* ZnS (P3m1, #156): r²SCAN modulus of rigidity 35.7 GPa, modulus of elasticity in tension 92.9 GPa, Poisson's ratio 0.30, density ρ 4.13 g cm⁻³, bulk modulus 78.5 GPa, universal anisotropy 0.43; vs experiment: ZnS (phase not stated): Young's modulus 75 GPa (single crystal), Poisson's ratio 0.3; ZnS (wurtzite, P63mc): density 4 g/cm³; ZnS (β, F-43m): shear modulus 31.2 GPa, bulk modulus 76.6 GPa
* GaNaK2P2 (Ibam, #72): r2SCAN+rVV10 modulus of rigidity 17.8 GPa, modulus of elasticity in tension 44.2 GPa, Poisson's ratio 0.24, density ρ 2.59 g cm⁻³, bulk modulus 28.4 GPa, universal anisotropy 0.53; vs experiment: density 2.521 g/cm³ (orthorhombic, X-ray density)
* Sr4SbAsO (I4mm): r2SCAN+rVV10 modulus of rigidity 31.5 GPa, modulus of elasticity in tension 77.1 GPa, Poisson's ratio 0.23, density ρ 4.62 g cm⁻³, bulk modulus 46.5 GPa, universal anisotropy 0.08
* NbSnO4 (Cm, #8): r²SCAN modulus of rigidity 60.8 GPa, modulus of elasticity in tension 161 GPa, Poisson's ratio 0.33, density ρ 5.76 g cm⁻³, bulk modulus 156 GPa, universal anisotropy 0.74
* qtz-C8H4F6N4Zn: r2SCAN+rVV10 modulus of rigidity 4.5 GPa, modulus of elasticity in tension 12.6 GPa, Poisson's ratio 0.39, density ρ 2.11 g cm⁻³, bulk modulus 12.6 GPa, universal anisotropy 3.7
* Sc5GeS5 (C2/m, #12): r²SCAN modulus of rigidity 58.3 GPa, modulus of elasticity in tension 142 GPa, Poisson's ratio 0.22, density ρ 3.48 g cm⁻³, bulk modulus 83.3 GPa, universal anisotropy 0.37
* Mg3Ca2Ba3 (Immm, #71): r²SCAN modulus of rigidity 10.1 GPa, modulus of elasticity in tension 25.0 GPa, Poisson's ratio 0.24, density ρ 2.75 g cm⁻³, bulk modulus 15.8 GPa, universal anisotropy 1.8
* Sr3Ga3Ge2NbO14 (P321, #150): r²SCAN modulus of rigidity 46.7 GPa, modulus of elasticity in tension 121 GPa, Poisson's ratio 0.30, density ρ 4.97 g cm⁻³, bulk modulus 99.9 GPa, universal anisotropy 0.17